First-principles data

[AM05] Ba5SnS6 (C2/m), neutral Ar interstitial, 36-atom cell, from the pure elements (remark: doubtful: it includes the strain energy of another functional's geometry): formation enthalpy = 2.33 eV